First-principles data

According to rev-vdW-DF2, tetrakis(dimethylamido)hafnium adsorbed on bare Ag(111) (molecularly adsorbed at 0.87 per nm²) has a shortest bond from adsorbate Hf to surface Ag of 3.37 Å.